Simulation summary

When Na3Sc3UTe8 [#166] is calculated with r²SCAN+rVV10, the unsigned quadrupole coupling constant (QCC) of Sc is 2.78 MHz and the highest Sc NQR frequency is 0.594 MHz.